First-principles data

Al7BN8 [Cm, No. 8], Sb incorporated on the Al sublattice (Sb_Al), Wyck. 4b, frac. coords. 0.34 0.24 0.17
functional: r2SCAN with HSE06 band edges
zero phonon line (hole capture at charge +1): 2.77 eV
relaxation energy (hole capture at charge +1): 1.20 eV
mean phonon energy (hole capture at charge +1): 67 meV
lower bound on the Huang Rhys factor (hole capture at charge +1): 17.8
classical barrier to nonradiative capture (hole capture at charge +1): 0.52 eV
emission peak if radiative (hole capture at charge +1): 1.57 eV

C14 YMg2 [P6_3/mmc, No. 194], neutral vacant Mg site (Vac_Mg), Wyckoff site 6h, x = 0.83, y = 0.66, z = 0.25, magnesium-rich growth
functional: DFT-r2SCAN
unrelaxed formation energy: 1.56 eV